Computed values

r2SCAN meta-GGA predicts that a Ga atom (bonded to 4 O at 1.85 to 1.88 Å) in a-InGaZnO4 (low density, 4.75 g/cc) (defect-free, melt-quenched sample 5) (remark: such values missed their lab check; a learned potential made the glass) has a C_Q (e²qQ/h) of ⁷¹Ga of 5.7 MHz and an asymmetry parameter of the nuclear quadrupole interaction of 0.41.